compound & space group & method & net moment [μB per atom] \\
\hline
Ba2GaIrO6 & Fm-3m & DFT-r2SCAN & 0.20 \\